| Compound | Space group | Method | Result |
|---|---|---|---|
| tetragonal AlAgCoTi | I-4m2 | r2SCAN+rVV10 | average volume per atom 14 Å3/atom |
| tetragonal B4NPAs2 | P-4m2 | GGA-PBEsol | median photon energy hν for optical transitions 6.060 eV |